Simulation summary

[MACE-MPA-0 (machine-learned potential)] Zr₂AlC MAX phase in P6₃/mmc, No. 194, Cl atom occupying a C lattice site, site fraction 1/8: ΔE_sub = 1.30 eV